Simulation summary

* B4 zinc oxide, Ag-Li pair (Ag_Zn–Li_Zn), charge -1, spin 1/2, about Cs symmetry, nucleus: Zn with 4 O at 1.92 to 1.98 Å, 3.21 Å from the atom with the most spin, mean of 2 alike: HSE06 hybrid DFT (remark: the isotropic part lacks core polarization) isotropic ⁶⁷Zn hyperfine coupling a -7.32 MHz, axial ⁶⁷Zn hyperfine coupling b (A∥ = a + 2b) -0.53 MHz
* InGaZnO4 (P2/m), Li on Zn's site next to Zn on Ga's site, Ga and Zn ordered in rows, charge -1, spin 1/2, about C1 symmetry, nucleus: Zn with 4 O at 1.97 to 1.99 Å, 1.97 Å from the atom with the most spin: HSE06 hybrid DFT (remark: the isotropic part lacks core polarization) isotropic ⁶⁷Zn hyperfine coupling a -19.0 MHz, axial ⁶⁷Zn hyperfine coupling b (A∥ = a + 2b) -1.07 MHz
* rutile SnO2 (P42/mnm), Ga on Sn's site next to Zn on Sn's site, charge -2, spin 1/2, about Cs symmetry, nucleus: Zn with 6 O at 2.04 to 2.29 Å, part of the defect, 2.29 Å from the atom with the most spin: DD-PBE0 on HSE06 geometries (remark: the isotropic part lacks core polarization) isotropic ⁶⁷Zn hyperfine coupling a -5.17 MHz, axial ⁶⁷Zn hyperfine coupling b (A∥ = a + 2b) -0.22 MHz
* α-alumina, Zn-vacancy pair (Zn_Al–Vac_O), charge 0, spin 1/2, about C1 symmetry, nucleus: Zn with 4 O at 1.96 to 2.17 Å, part of the defect and with the most spin: PBEsol on HSE06 geometries (remark: the isotropic part lacks core polarization) isotropic ⁶⁷Zn hyperfine coupling a 223 MHz, axial ⁶⁷Zn hyperfine coupling b (A∥ = a + 2b) 11.3 MHz
* cubic indium oxide, N-Zn pair (N_O–Zn_In), charge +1, spin 1/2, on the In site with 6 O at a mean 2.19 Å, about C1 symmetry, nucleus: Zn with 5 O at 2.02 to 2.15 Å, part of the defect, 2.34 Å from the atom with the most spin: DD-PBE0 on HSE06 geometries (remark: the isotropic part lacks core polarization) isotropic ⁶⁷Zn hyperfine coupling a -23.4 MHz, axial ⁶⁷Zn hyperfine coupling b (A∥ = a + 2b) -1.96 MHz
* wurtzite gallium nitride (P6₃mc, no. 186), Fe-Zn pair (Fe_Ga–Zn_Ga), charge -1, spin 5/2, about Cs symmetry, nucleus: Zn with 4 N at 2.02 to 2.03 Å, part of the defect, 3.17 Å from the atom with the most spin: r2SCAN on HSE06 geometries (remark: the isotropic part lacks core polarization) isotropic ⁶⁷Zn hyperfine coupling a 1.00 MHz, axial ⁶⁷Zn hyperfine coupling b (A∥ = a + 2b) 0.40 MHz